Simulation summary

1. Al₃As₂P (I4̄m2): r2SCAN calculated band-gap energy 1.79 eV
2. ordered Ge₀.₂₅Si₀.₇₅ (C2/m), (100) surface plane, 18.9 Å film, hydrogen-capped: AM05 calculated band-gap energy 0.72 eV
3. HgLiTe (Pnma), (100) surface, 15.7 Å film: r2SCAN (remark: doubtful: the cells may differ in a second way, such as a distortion that only some of them made, so their differences needn't come from the stated change) calculated band-gap energy 0.00 eV
4. MgZnO2 (P3m1): HSE03 calculated band-gap energy 3.08 eV; vs experiment: Mg0.5Zn0.5O (alloy): band gap = 4.5 eV (film, metastable solid solution)
5. IIn₂Sb (P6₃mc), two-dimensional (2D) nanosheet, 3 layers: HSE06@PBE calculated band-gap energy 0.71 eV
6. ordered Cd₀.₅Zn₀.₅Te (P3m1): PBE0@PBE calculated band-gap energy 2.18 eV
7. 4H-silicon carbide: HSE06@PBE calculated band-gap energy 3.20 eV; vs experiment: band gap = 3.26 eV (4H, below 5 K)
8. NbVO5 (Cm), (010) surface, 9.3 Å film: HSE06 calculated band-gap energy 3.06 eV